First-principles data

| Compound | Space group | System | Functional | Remark | Result |
|---|---|---|---|---|---|
| W(110)-(2×1) with 0.5 ML of O in threefold hollow sites | - | surface W atom (bonded to 2 O and 10 W, and to In of the adsorbate; 1.2 Å below the adsorbate-free surface's top heavy atom) beside the adsorbed product of the step InMe3 → InMe2* + Me*, adsorbed at a surface density of 0.88 × 10¹⁴ per cm² | r2SCAN on r2SCAN+rVV10 geometries | the product may have lower forms | ground-state Bader charge of W 0.60 e; QTAIM charge of W in the presence of the core hole, including the hole's charge 0.03 e |
| cubic RhAl | Pm-3m | vacancy-assisted tungsten migration, substitutional on the Al site, paired with V_Al | r2SCAN | - | tungsten Bader net charge in the minimum-energy state 1.01 e; magnetic moment of the tungsten atom in the minimum-energy configuration 0 μ_B; ΔV<sub>rel</sub> (ground state) -0.4 Å^3; nearest tungsten-rhodium separation in the lowest-energy state 2.54 Å; nearest tungsten-aluminum separation in the lowest-energy state 3.00 Å |
| bare α-Al<sub>2</sub>O<sub>3</sub> (0001) substrate | - | W atom (in F4W; bonded to 4 F, and to 3 O of the surface) of the adsorbed product of the step WF5* → WF4* + F* (earlier: WF6 dissociates at its bond to F), adsorbed at a surface density of 0.73 × 10¹⁴ per cm² | r2SCAN on r2SCAN+rVV10 geometries | the product may have lower forms; less sure, as electrons probably drifted into a level that the hole pulls down | QTAIM charge of W in the presence of the core hole, including the hole's charge 2.93 e; screening electrons gained by the adsorbate with the core hole (Bader count, which overstates charge transfer) 0.85 |
| bare (110)-oriented tantalum surface | - | W atom (in C4O4W; bonded to 4 C, and to 2 Ta of the surface) of the adsorbed product of the step W(CO)5* → W(CO)4* + CO* (earlier: W(CO)6 dissociates at its bond to CO), adsorbed at a surface density of 0.81 × 10¹⁴ per cm² | r2SCAN on r2SCAN+rVV10 geometries | the product may have lower forms | ground-state Bader charge of W 1.14 e; QTAIM charge of W in the presence of the core hole, including the hole's charge 0.71 e; screening electrons gained by the adsorbate with the core hole (Bader count, which overstates charge transfer) 1.07 |